Computed values

The Mo-C pair (Mo on Ru's site and interstitial C) in Ru (P63/mmc) (96-site supercell, 4.53 Å apart, sharing 1 host neighbour, C beside 6 Ru) was studied in r2SCAN (remark: not checked against measurements; may not be converged with the k-mesh), where its binding energy (positive for attraction) equals 0.008 eV.
Within r²SCAN+rVV10 with HSE06 band edges, interstitial Si in GaAlSb2 (P-4m2) (an ordered alloy) (remark: a lower state may be missing) is found to have a maximum stable charge state, q_max of 2 e and a lowest stable defect charge state of -1 e.
Within r²SCAN-D4/SMD//B3LYP-D4, the aqueous cleavage of the Ge-O bond of Ge(GeH3)3-OGeH3 (a cluster model of germanium's native oxide) by H2O2 (keeping its O-O bond) (explicit solvation by 3 further H2O, 1 mol dm⁻³ etchant, associative mechanism as an alternative to the lowest route found) (remark: this method missed its lab check; rough, as a constrained structure stands in for a saddle) is found to have a Gibbs free energy of activation ΔG‡ at 25 °C for the greatest climb from the reactants or any previously reached minimum of 109.1 kJ mol⁻¹.
Within HSE06, a Si dangling bond (backed by three O) with added SH near the interface of SiO2 on Si0.75Ge0.25(110) strained to Si (4.3 Å into the a-SiO2 from interface 2) (remark: one site in one model; shallow levels aren't counted; a lower structure may be missing) is found to have a stable charge state q for EF anywhere in the Si0.75Ge0.25 band gap of 0.00 e.
Within r2SCAN, copper replacing aluminum in AlAs (most favourable atomic arrangement for each defect charge) (remark: not checked against measurements) is found to have an isotropic elastic dipole in charge state -2 with the Fermi level at the VBM (positive for lattice expansion) of -1.1 eV.
Substitutional Sn on the Si site at the C core of the basal 90° Shockley partial dislocation in SiC (P6_3mc) (4H polytype, Burgers vector 1/3⟨1-100⟩, line along ⟨11-20⟩, glide plane (0001), core structure: glide set, with the single-period reconstruction, one defect per 12.3 Å of line) was studied in HSE06 on r²SCAN geometries (remark: not checked against measurements), where its thermodynamically stable defect charge state at the core, midgap Fermi level equals 0.00 e, its equilibrium charge state q in the bulk for EF = E_VBM + Eg/2 equals 0.00 e and its charge transition level ε(0/-2) at the dislocation core, relative to the bulk VBM equals 2.31 eV.
the reaction Ti(N(CH3)2)2(NH3)(Cp)* → Ti(HN(CH3)2)(N(CH3)2)(NH2)(Cp)* on N/Ti-terminated TiN(100) was studied in harmonic transition-state theory on rev-vdW-DF2 (remark: this method missed its lab check on barriers; only an estimate, as no saddle converged; further bonds break past the saddle), where its log10 of the forward rate constant in s⁻¹ at 200 °C equals 1.0, its log10 of the forward rate constant in s⁻¹ at 300 °C equals 3.0, its log10 of the forward rate constant in s⁻¹ at 400 °C equals 4.4 and its common logarithm of the rate constant of the back reaction in s⁻¹ at 300 °C equals 2.4.
The recoil ejection of Co from the surface of bare (0001) face of Co (impulse to the outermost Co atom at 50° from the outward normal along a random open azimuth, 9 Co–Co bonds to the surface, 0.63 nm² surface cell at 0 K) was studied in PBEsol on r²SCAN geometries (remark: the same calculation in r2SCAN missed its lab check on differences between elements' cohesive energies), where its unrelaxed removal energy of neutral Co (all atoms fixed) equals 7.31 eV.
Within RPBE//r²SCAN+rVV10, the etch step (*Si)3Si(OH) + HF(g) → (*Si)2SiF(OH) + *SiH (HF breaking the Si-Si back bond) on Si(111), with one OH on each top Si atom (1.15 nm² cell) (remark: not checked against measurements) is found to have an E_ads = E(surface + reactant) − E(surface) − E(reactant) of -0.40 eV and an energy change on forming the product from the separated reactants of -0.08 eV.
An F atom (bonded to N; one of 3 alike) of intact adsorbed NF3 on hydroxylated monoclinic HfO2(001), with 7.6 bridging OH per nm² (coverage 0.95 per nm²) was studied in r²SCAN ΔSCF on r²SCAN+rVV10 geometries (remark: its lab check passed, but had no case like this; at best metastable, as a reacted form is lower; less sure, as electrons probably drifted into a level that the hole pulls down), where its F 1s binding energy (referenced to the vacuum level of the adsorbate-free surface, calibrated to one measured line) equals 693.58 eV.
Within PBEsol on HSE06 geometries, a defect pair of yttrium replacing titanium and yttrium replacing titanium in anatase TiO2 (charge -1, spin 1/2, about C1 symmetry, nucleus: Y with 6 O at 2.09 to 2.37 Å, part of the defect, 2.37 Å from the atom with the most spin) (remark: the isotropic part lacks core polarization) is found to have an isotropic hyperfine constant a of yttrium-89 of 3.69 MHz and an anisotropic ⁸⁹Y hyperfine parameter b (A∥ = a + 2b) of -0.35 MHz.
Si on In's site next to interstitial H in zinc-blende InP (F-43m) (charge 0, C3v symmetry, local vibrational mode: the highest of 7, mainly a stretch of Si-H) was studied in RPBE at r²SCAN's lattice, where its harmonic vibrational frequency (64-site supercell, single k-point) equals 1835 cm-1.
Within r²SCAN+rVV10, the reaction Si-CH3 + HBr → Si-Br + CH4 of one molecule with one Si-CH3 bond in amorphous Si40C44H60 (SiC:H, [H] = 42 at.%) (at one 1.89 Å bond picked as typical, with the attacked Si bonded to 3 C and 1 Si, and the leaving C to 3 H and 1 Si at angles of 107°, 107° and 119° to the bond) (remark: barely checked against measurements; the glass is a bond-switching model; probably about 0.2 eV too low, to judge by coupled cluster on molecules; the highest of 2 saddles) is found to have a transition state energy ETS (referenced to the free gas and pristine glass) of 1.39 eV and a ΔE‡ relative to the molecule's lowest minimum beside the bond of 1.95 eV.
Within HSE06 on r²SCAN geometries, an O atom (bonded to 4 In; 2.92 Å from the defect) at interstitial H (charge -1; as H on metal; nearest metals In at 1.8 Å, In at 2.0 Å, In at 3.1 Å, In at 3.2 Å and In at 3.2 Å) in amorphous In2O3 (remark: such values missed their lab check; a learned potential made the glass; usually not the lowest form at this charge) is found to have a ¹⁷O QCC (C_Q) of 1.96 MHz.
inward N diffusion at Mo(111) (N coverage 5.8 nm⁻² (3 per cell), least strongly bound atom, lowest-energy subsurface site at depth ≤ 2.15 Å → lowest-energy site at depth 2.15–4.3 Å, others stay on the surface) was studied in r²SCAN+rVV10 on rescaled rev-vdW-DF2 geometries (remark: not checked against measurements), where its zero-point-exclusive overall barrier height equals 1.70 eV.
the reaction Cu(hfac)2(g) + 5 H2(g) + 8 O2(g) → Cu(s) + 10 CO2(g) + 12 HF(g) (hfac: hexafluoroacetylacetonate) was studied in optB88-vdW//rev-vdW-DF2 (remark: this method missed its lab check, putting depositions too far uphill), where its reaction energy without zero-point or thermal corrections equals -39.38 eV, its ΔrG at 200 °C, pi = 1 bar for every gas equals -44.70 eV, its ΔrG at 300 °C, pi = 1 bar for every gas equals -45.92 eV and its ΔrG at 400 °C, pi = 1 bar for every gas equals -47.14 eV.
Within ωB97X-D3(BJ), the gas-phase abstraction reaction of GaF3 with SiCl3 to give GaF2 and SiCl3F is found to have a doublet TS entropy relative to isolated reactants (T = 298 K, p = 1 bar) of -160.1 J/(mol K) and a zero-point energy of the doublet transition state relative to the separated reactants of 2.1 kJ mol⁻¹.
The etch step *Ga + *AsH2 + HBr(g) → *Ga-Br + AsH3(g) (HBr turning AsH2 into AsH3; once the site has reacted with 1 HBr) on GaAs(110), with one OH on each top Ga and one H on each top As (1.35 nm² cell) was studied in rev-vdW-DF2//r²SCAN+rVV10 (remark: not checked against measurements; the surface is metastable, as it has a lower form), where its net reaction energy including product desorption, relative to the separated reactants equals -0.40 eV.
Within r2SCAN, B on Si's site near the interface of SiO2 on Si(001) (model 3) (z = 1.8 Å into Si, with z = 0 at interface 1) (remark: one site in one model; shallow levels aren't counted) is found to have a single stable charge state over the full range of EF in the Si gap of -1 e.
Within r2SCAN, a free-standing 3.02 nm thick (0001) film of MoP (P-6m2) (19 atomic layers, both faces Mo-terminated, with 5.5 N atoms/nm² adsorbed in an ordered layer on the top face, 300 K, current along [11-20], by projection on atomic spheres) is found to have a proportion of the total ballistic conductance G_bal in atomic plane 18 from the top (a plane of phosphorus) of 0.4 % and a proportion of the total ballistic conductance G_bal in atomic plane 19 from the top (a plane of molybdenum) of 11.1 %.
Within RPBE//rev-vdW-DF2, the reaction Ir(MeCp)(chd)* → Ir(cyclo[C(CH2)CHCHCHCH])(chd)* + H* on Ir(211) precovered with 7.7 O per nm² (1.82 nm² cell, chd: 1,3-cyclohexadiene) is found to have a saddle-point energy with respect to the gaseous reactant of 2.67 eV.
Within PBEsol ΔSCF on r²SCAN geometries, a defect pair of germanium replacing aluminum and beryllium replacing aluminum in AlN (charge 0, atom: Ge with 4 N at 1.86 to 1.89 Å, part of the defect) (remark: such values missed their lab check) is found to have a Ge 2p binding energy minus that of germanium substituting for aluminum in charge state +1 of -0.60 eV.
Within r2SCAN, an O atom (bonded to 1 In, 1 Ga and 2 Zn; 2.83 Å from the defect) at interstitial H (charge -1; as H on metal; nearest metals Zn at 1.6 Å, Zn at 1.9 Å, Zn at 2.7 Å, Ga at 2.9 Å and Zn at 3.3 Å) in amorphous In-Ga-Zn oxide (In:Ga:Zn = 1:3:6) (remark: not checked against measurements; a learned potential made the glass; usually not the lowest form at this charge; includes a lasting rearrangement of the glass; without the cell's charged background, about 0.2 eV higher per unit of positive charge; with the core hole its sign may differ) is found to have a ΔEB(O 1s, initial state) with respect to the pristine-film O average of 0.36 eV and an O 1s binding energy shift without final-state effects, relative to the same atom in the absence of the defect of 0.21 eV.
Within r²SCAN+rVV10//rev-vdW-DF2, adsorbed CN on CoAl(110) (mixed Al/Co termination, I precoverage 3.3 nm⁻²) (0.91 nm² of surface per periodic cell) (remark: the same calculation in rev-vdW-DF2 missed its lab check on clean surfaces; the slab's lower magnetic state isn't used) is found to have a formation energy taking CH4(g), NH3(g) and H2(g) as reference states of 1.50 eV and a change in adsorption energy relative to the clean surface (positive = weaker binding) of -0.23 eV.